Simulation summary

* ordered Sn0.5Si0.5O2 (#65), using the GeSiO4 cell parameters: B3LYP computed minimum vertical band gap 6.327 eV
* In2TeSe, sheet, -1.5% biaxial strain in its plane: GGA-PBEsol computed minimum vertical band gap 1.097 eV